Calculated properties

- rock-salt TiN in Fm-3m, -0.75% biaxial strain in the (110) plane: RPBE average DOS within approximately ±0.2 eV of the Fermi level 0.419 states/eV per atom, mean Fermi velocity ⟨vF⟩ 7.084 10⁵ m/s
- MoWN₂ in P-3m1, #164: DFT (r2SCAN) average DOS within approximately ±0.2 eV of the Fermi level 0.440 states/eV per atom, mean Fermi velocity ⟨vF⟩ 7.388 10⁵ m/s
- GaAl₂PN₄ in Pmm2, #25: DFT (LDA) average DOS within approximately ±0.2 eV of the Fermi level 0.161 states/eV per atom
- GeSiCSn in Pmm2, #25: DFT-PBE average DOS within approximately ±0.2 eV of the Fermi level 0.287 states/eV per atom, mean Fermi velocity ⟨vF⟩ 7.999 10⁵ m/s
- Si₄C₃Ge in Pmm2, #25, at 2 GPa: rev-vdW-DF2 average DOS within approximately ±0.2 eV of the Fermi level 0.116 states/eV per atom
- BAlNSb in R3m, #160, at 4 GPa: DFT (LDA) average DOS within approximately ±0.2 eV of the Fermi level 0.187 states/eV per atom
- ZrTaN₂ in P-6m2, #187, -1.5% uniaxial strain along [11-20]: DFT-PBE average DOS within approximately ±0.2 eV of the Fermi level 0.356 states/eV per atom, mean Fermi velocity ⟨vF⟩ 4.472 10⁵ m/s, strain energy per atom 3.640 meV atom⁻¹, tension-positive uniaxial stress -7.055 GPa
- Pt₆GeSi in P4/mmm, #123, at 1.5 GPa: DFT-PBEsol average DOS within approximately ±0.2 eV of the Fermi level 0.367 states/eV per atom
- MnPtGe in P6₃/mmc, #194: DFT (LDA) average DOS within approximately ±0.2 eV of the Fermi level 0.703 states/eV per atom, spin polarization P close to the Fermi level -23.19 %, largest atomic spin magnetic moment 3.380 μB
- InAlSb₂ in Pmm2, #25: revTPSS average DOS within approximately ±0.2 eV of the Fermi level 0.422 states/eV per atom, mean Fermi velocity ⟨vF⟩ 9.587 10⁵ m/s
- NiAs-type TiAs in P63/mmc, +1.6% biaxial strain in the (0001) plane: DFT-PBE average DOS within approximately ±0.2 eV of the Fermi level 0.823 states/eV per atom, mean Fermi velocity ⟨vF⟩ 2.822 10⁵ m/s, strain energy per atom 4.016 meV atom⁻¹, average in-plane stress (σxx + σyy)/2 (tensile > 0) 2.143 GPa
- CdCuO₂ in R3m, #160, +1% uniaxial strain along [0001], other dimensions held: DFT-PBE average DOS within approximately ±0.2 eV of the Fermi level 0.805 states/eV per atom, mean Fermi velocity ⟨vF⟩ 1.807 10⁵ m/s, spin polarization P close to the Fermi level -35.06 %, largest atomic spin magnetic moment 0.311 μB, strain energy per atom 0.354 meV atom⁻¹